Simulation summary

PET-OMat-S (machine-learned potential) run on FeCdO₂ (I4₁22) (remark: doubtful: the cell and its end members may not have kept one structure) finished: ΔE_mix vs. P42/mmc FeO and P42/mmc CdO = -17.09 meV/atom